GaAl5N4P2 (P3m1), neutral Ga self-interstitial (Ga_{i}), relative to the pure elements, supercell of 36 atoms / optB88-vdW (remark: doubtful: it includes the strain energy of another functional's geometry) / formation energy 3.85 eV
YTi2Rh3 (P4/mmm), (101) surface, 8.8 Å film / r2SCAN meta-GGA / surface energy 2.07 J/m²
Ti3Ta2NbRu6 (P4mm), neutral missing Ru atom (v_{Ru}) (next to 2 Nb and 6 Ti), 24-site supercell / HSE06 hybrid DFT / density of states within about 0.4 eV of the Fermi level 0.423 states/eV per atom
Ge (I4/mmm) / r2SCAN meta-GGA / lattice constant a 6.943 Å / lattice constant c 4.011 Å / density 4.990 g/cm³ / mean distance to the nearest neighbour 2.446 Å / mean distance from Ge to its 4 nearest neighbours 2.464 Å; vs lab value: Ge (fcc, Fd-3m): density 5.32 g/cm³ (293 K)
Ge5SiC (Imm2) / DFT (PBEsol) / density of states within about 0.4 eV of the Fermi level 0.122 states/eV per atom / shear modulus (Hill average) 54.45 GPa / Young's modulus (Hill average) 135.7 GPa / Poisson's ratio (Hill average) 0.246 / Vickers hardness (empirical estimate) 8.222 GPa
chalcopyrite zinc tin diarsenide (I-42d), Be on the Zn site (Be_{Zn}), 1 in every 8 substituted / DFT (PBEsol) / substitution energy 0.08 eV
IrNiRhAl4 (Amm2) / HSE12s / calculated band gap 0.00 eV
Fr2MoOCl5 (I4mm), (100) surface, 7.3 Å film / HSE06 hybrid DFT / surface energy 0.08 J/m²
Y2Au2Pb (P42/mnm) / r2SCAN meta-GGA / density of states within about 0.4 eV of the Fermi level 0.445 states/eV per atom
Y2CuGa (P4/mmm), (110) surface, 7.3 Å film / r2SCAN meta-GGA / calculated band gap 0.00 eV
RbInW2O8 (P-3m1), P substituting for O (1-fold site), 4.17% P / HLE17 / net spin moment of the cell 1 μB / largest spin moment on one atom 0.476 μB
W2Fe3P (P63/mmc) / r2SCAN meta-GGA / magnetic moment 1.25 μB per atom